Simulation summary

formula, space group, system, functional, remark, result
tetragonal Pt2CoIn, P4/mmm, -, PBEsol+DMFT, -, maximum long-time d-shell magnetic moment in the paramagnetic phase 1.864 μB; largest instantaneous d-electron local moment 1.976 μB
NbRu2Al, Fm-3m, -0.8% uniaxial strain along [001], PBEsol+DMFT, -, maximum long-time d-shell magnetic moment in the paramagnetic phase 0.027 μB; largest instantaneous d-electron local moment 1.650 μB
tetragonal Sr2Cr3As2O2, I-4m2, (001) plane strained biaxially by -1%, PBEsol+DMFT, -, maximum long-time d-shell magnetic moment in the paramagnetic phase 3.671 μB; largest instantaneous d-electron local moment 3.804 μB
WC-type VN, -, -, PBEsol+DMFT, -, maximum long-time d-shell magnetic moment in the paramagnetic phase 0.000 μB; largest instantaneous d-electron local moment 1.666 μB; QP mass enhancement 1.233
tetragonal AgPd2Sn, P4/mmm, -, PBEsol+DMFT, -, maximum long-time d-shell magnetic moment in the paramagnetic phase 0.016 μB; largest instantaneous d-electron local moment 0.643 μB; QP mass enhancement 1.014
trigonal SrMn2Sb2, P-3m1, (0001) plane strained biaxially by +1%, PBEsol+DMFT, not the ground state, maximum long-time d-shell magnetic moment in the paramagnetic phase 3.719 μB; largest instantaneous d-electron local moment 3.834 μB
hexagonal CuF3, P6322, (10-10) plane strained biaxially by -1%, PBEsol+DMFT, -, maximum long-time d-shell magnetic moment in the paramagnetic phase 1.786 μB; largest instantaneous d-electron local moment 1.837 μB
TiCuSiP, P4/nmm, on the lattice of ZrCuSiP, PBEsol+DMFT, -, maximum long-time d-shell magnetic moment in the paramagnetic phase 0.059 μB; largest instantaneous d-electron local moment 1.613 μB; QP mass enhancement 1.107
tetragonal FePt2Zn, P4/mmm, -, PBEsol+DMFT, -, maximum long-time d-shell magnetic moment in the paramagnetic phase 2.778 μB; largest instantaneous d-electron local moment 2.941 μB
L12 Ti3Al, -, -, PBEsol+DMFT, -, maximum long-time d-shell magnetic moment in the paramagnetic phase 0.223 μB; largest instantaneous d-electron local moment 1.679 μB; QP mass enhancement 1.265
tetragonal Ti4CuGa, I422, -, PBEsol+DMFT, -, maximum long-time d-shell magnetic moment in the paramagnetic phase 0.235 μB; largest instantaneous d-electron local moment 1.679 μB; QP mass enhancement 1.228
orthorhombic Sc2Ni2Ge, Immm, -, PBEsol+DMFT, -, maximum long-time d-shell magnetic moment in the paramagnetic phase 0.041 μB; largest instantaneous d-electron local moment 0.991 μB; QP mass enhancement 1.084